DFT results

Q: What does PBE+D3(BJ) give for a sheet of HfTiS4 (space group C2/c) (1 layer) (remark: doubtful)?
A: The effective mass of electrons is 0.60 m₀.

Q: What does revTPSS give for Ca2MgP2O8 (space group R-3m)?
A: The effective mass of electrons is 0.45 m₀.

Task: estimate the r²SCAN result for Hf3ZrO8 (space group I-42m).
Answer: effective mass of electrons 0.87 m₀

Q: What does non-SCC DFTB+LJ (tight binding) give for rhombohedral molybdenum disulfide?
A: The effective mass of electrons is 0.85 m₀.
In experiments on MoS2 (P63/mmc), the electron mass is 0.85 m_e (approximate, electron-doped surface layer, density of order 1e13 cm-2, ARPES).

Q: What does GGA-PBE give for the scandium indium aluminum oxide Sc₂InAlO₆ (space group Cm)?
A: The effective mass of electrons is 0.41 m₀.

Q: What does r²SCAN give for Rb₂Au₂I₃Cl₃ (space group P1)?
A: The effective mass of electrons is 0.15 m₀.

Task: estimate the PW91 result for ordered Ga₀.₅Al₀.₅N (space group P4̄m2).
Answer: effective mass of electrons 0.25 m₀

Q: What does GGA-PBEsol give for GeBiSbTe₄ (space group R3m)?
A: The effective mass of electrons is 0.11 m₀.

Q: What does LDA give for ordered Na₂Se₀.₅S₂.₅ (space group Cm)?
A: The effective mass of electrons is 0.48 m₀.

Task: estimate the GGA-PBEsol result for KLiTaNbO6 (space group R3).
Answer: effective mass of electrons 1.17 m₀

Q: What does GGA-PBEsol give for Zn2Cd4Se3Te3 (space group Cm) (remark: doubtful: the gap is so narrow that the bands may be inverted)?
A: The effective mass of electrons is 0.05 m₀.

Q: What does GGA-PBE give for the indium aluminum gallium oxide InAlGa₂O₆ (space group R3)?
A: The effective mass of electrons is 0.23 m₀.

Task: estimate the GGA-PBE result for SiC (space group Imm2) (remark: doubtful: the gap is so narrow that the bands may be inverted).
Answer: effective mass of electrons 0.32 m₀
In experiments on SiC (phase not stated), the electron mass is 0.6 m_e (mean value).

Q: What does r²SCAN give for Sr₄H₃F₅ (space group P4̄3m)?
A: The effective mass of electrons is 2.34 m₀.

Q: What does GGA-PBEsol give for Cs₄HfZrI₇Br₅ (space group P1) (remark: doubtful)?
A: The effective mass of electrons is 1.22 m₀.

Task: estimate the SCAN result for In₃AlGa₂P₅As (space group P1).
Answer: effective mass of electrons 0.10 m₀

Q: What does AM05 give for the yttrium gallium scandium nitride Y₃GaSc₆N₁₀ (space group Pm) (remark: doubtful: the gap is so narrow that the bands may be inverted)?
A: The effective mass of electrons is 0.25 m₀.

Task: estimate the rev-vdW-DF2 result for an ultrathin sheet of PtPdSe₂S₂ (space group Pc) (1 layer).
Answer: effective mass of electrons 0.83 m₀

Q: What does GGA-PBEsol give for the titanium palladium platinum silicide Ti₄PdPt₃Si₄ (space group P4̄3m)?
A: The effective mass of electrons is 0.52 m₀.

Q: What does GGA-PBE give for SnC₃Si₈ (space group Cm)?
A: The effective mass of electrons is 0.30 m₀.

Q: What does GGA-PBEsol give for chalcopyrite silver aluminum selenide?
A: The effective mass of electrons is 0.12 m₀.

Task: estimate the r²SCAN+D3(BJ) result for In4Se3S (space group C2/m).
Answer: effective mass of electrons 0.13 m₀

Task: estimate the SCAN result for Zr2SnGeO8 (space group Immm).
Answer: effective mass of electrons 0.40 m₀

Task: estimate the rev-vdW-DF2 result for an ultrathin sheet of ZrSSe (space group P3m1) (1 layer).
Answer: effective mass of electrons 0.41 m₀

Q: What does GGA-PBEsol give for Mg₄SnSiO₈ (space group F4̄3m)?
A: The effective mass of electrons is 0.33 m₀.

Q: What does r²SCAN give for the yttrium niobium oxide Y₃NbO₇ (space group Cmcm) (remark: doubtful)?
A: The effective mass of electrons is 1.05 m₀.

Q: What does optB86b-vdW give for SnGe2O6 (space group C2)?
A: The effective mass of electrons is 0.48 m₀.

Q: What does GGA-PBEsol give for ordered Zr₀.₇₅Ti₀.₂₅O₂ (space group I4̄2m) (remark: doubtful)?
A: The effective mass of electrons is 2.75 m₀.

Q: What does r²SCAN give for Ga₂Al₃P₂As₃ (space group Imm2) (remark: doubtful)?
A: The effective mass of electrons is 0.38 m₀.

Task: estimate the PBE+D3 result for the calcium tin lead oxide Ca₄SnPbO₈ (space group P2/m).
Answer: effective mass of electrons 0.41 m₀

Q: What does WC give for matlockite-type BaFCl?
A: The effective mass of electrons is 0.57 m₀.

Task: estimate the GGA-PBE result for Cd₂HgS₂Se (space group Cm).
Answer: effective mass of electrons 0.06 m₀